r2SCAN+rVV10 gives an inhibitor layer of (dimethylamino)trimethylsilane (bound by SiMe3(NMe2) + H* → SiC3H9* + C2H7N) on amorphous HfO2 with 6.7 OH per 100 Å² of surface (1.19 nm² cell, 0.8 molecules per nm²) (remark: one patch of a glass that a learned potential made; sensitive to the site) an average length of the Si–O bonds anchoring the molecules to the surface of 1.63 Å, a Bader charge of the largest adsorbed moiety of a molecule, averaged over the molecules of 0.83 e and a change in the cell's dipole moment from the uninhibited surface (positive if its positive end points outward) of -0.01 e Å. r2SCAN+rVV10 predicts that a full inhibitor layer of trimethoxy(propyl)silane (bound by Si(nPr)(OMe)3 + H* → SiC5H13O2* + CH4O) on methylated a-SiO2 slab modeling SiOCH, bearing 2.8 Si-CH3 groups and 1.4 OH groups per nm² (1.45 nm² cell, 0.7 molecules per nm²) (remark: another form might fill its gaps; one patch of a glass that a learned potential made; the slab may have a lower form; this layer may not form) has an average length of the Si–O bonds anchoring the molecules to the surface of 1.63 Å, a Bader charge of the largest adsorbed moiety of a molecule, averaged over the molecules of 0.86 e and a change in the cell's dipole moment from the uninhibited surface (positive if its positive end points outward) of 0.14 e Å. r2SCAN+rVV10 predicts that an inhibitor layer of (diethylamino)trimethylsilane (bound by SiMe3(NEt2) + H* → SiC3H9* + C4H11N) on amorphous Al2O3 with 7.2 OH per 100 Å² of surface (1.11 nm² cell, 0.9 molecules per nm²) (remark: one patch of a glass that a learned potential made; the slab has a lower form; this layer may not form) has an average length of the Si–O bonds anchoring the molecules to the surface of 1.61 Å, a Bader charge of the largest adsorbed moiety of a molecule, averaged over the molecules of 0.83 e and a change in the cell's dipole moment from the uninhibited surface (positive if its positive end points outward) of -0.07 e Å.